crystal, space group, system, method, result
monoclinic HfO2, -, "(F_O–Sc_Hf) defect complex, charge +1, spin 1/2, on the O site with 3 Hf at a mean 2.08 Å, about C1 symmetry, nucleus: F with 2 Hf at 2.15 to 2.27 Å and 1 Sc at 2.19 Å, part of the defect, 2.78 Å from the atom with the most spin", r2SCAN on HSE06 geometries, net unpaired spin inside the atomic Voronoi polyhedron 0.006 electrons
3C-SiC, No. 216, "Rh_Si defect, 3C polytype, charge 0, spin 1/2, about C3v symmetry, nucleus: Si with 4 C at 1.86 to 1.89 Å, 3.1 Å from the atom with the most spin, mean of 3 alike", HSE06, net unpaired spin inside the atomic Voronoi polyhedron 0.011 electrons; site-projected net spin of s character (PAW sphere) -0.001 electrons; Np↑ − Np↓ in the atom's PAW sphere -0.003 electrons; atomic d spin population ρd (PAW sphere) 0.006 electrons